| formula | space group | case | theory | remark | result |
|---|---|---|---|---|---|
| lead sesquioxide | Pnma | (001) face, 5.9 Å film | PBEsol | - | E_vac − E_CBM 4.03 eV |
| Sr5O4 | I4/m | - | SevenNet-0 (machine-learned potential) | - | C44 31.76 GPa; Poisson's ratio (Voigt–Reuss–Hill average) 0.260; speed of sound (longitudinal, polycrystalline) 4.636 km s⁻¹; polycrystalline shear wave velocity 2.640 km s⁻¹; ΘD (elastic) 319.9 K |
| Y6As5Bi | C2/m | (010) face, 12.4 Å film | PBEsol | - | work function 3.66 eV |
| In3AlO6 | P-6m2 | (11-20) surface, 5.1 Å film | HISS | - | E_vac − E_CBM 3.94 eV |
| CoPd3 | I4/mmm | (100) surface, 3.8 Å film | PBEsol | - | total magnetic moment per atom 0.82 Bohr magnetons per atom |
| Ba2Au3Sn4Ge | P-4m2 | neutral gold vacancy defect (5-fold site), 30-atom cell | r²SCAN | - | electronic density of states near the Fermi level (within about 0.4 eV) 0.388 states/eV per atom |
| Y3GaSe6 | Cmc21 | - | PBEsol | - | formation energy -1.57 eV atom⁻¹ |
| germanium diselenide | I-42d | scandium-on-germanium substitution, 1 in 10 | LDA | doubtful: it includes the strain energy of another functional's geometry | substitutional energy -1.60 eV |
| Sc6Te3SeS2 | C2/m | (010) face, 17.4 Å film | r2SCAN+SOC | doubtful: it includes the strain energy of another functional's geometry | surface energy 1.02 J m⁻² |
| La3YO6 | R-3 | phosphorus-on-oxygen substitution (site 1 of 2), 1 in 24 | HSE06 | - | substitutional energy 6.98 eV |
| Be12Mo | I4/mmm | neutral beryllium on the molybdenum site, 52-atom cell, Mo-rich | r²SCAN | - | ΔEf 3.09 eV |
| In4SbTe3 | I4/mmm | selenium-on-tellurium substitution (site 2 of 2), 1 in 12 | HSE06 | - | electronic density of states near the Fermi level (within about 0.4 eV) 0.306 states/eV per atom |
| MgY2Rh3 | P-3m1 | (10-10) face, 8.1 Å film | r2SCAN+SOC | - | computed energy gap 0.00 eV |
| BaTiS4 | C2/c | (001) face, 8.3 Å film | r²SCAN | - | E_vac − E_VBM 5.37 eV |
| SrMgIn3 | I-4m2 | - | HSE06 | - | electronic density of states near the Fermi level (within about 0.4 eV) 0.223 states/eV per atom |
| UAl3 | Pm-3m | - | LDA | not the ground state | electronic density of states near the Fermi level (within about 0.4 eV) 1.614 states/eV per atom; spin polarization around the Fermi energy 37.83 %; maximum spin magnetic moment on a single atom 1.570 Bohr magnetons |